Simulation summary

Crystal & Case & Theory & Remark & Shortest F–Si interatomic distance involving the solute [angstrom] & Bader charge of the F solute [e] & Site volume of the F solute from Voronoi tessellation [Å^3] \\
\hline
interstitial F at the coincidence interface of tetragonal MoSi2(110) with N-terminated WC-type TaN(0001) & most stable site, one solute atom per 0.71 nm², matched at 4:9 surface cells, rotated by 0.1°, TaN strained by 2.8% and 2.5% & r2SCAN meta-GGA & an idealized interface, with no sites tried inside the TaN & 1.64 & -0.92 & 14.4 \\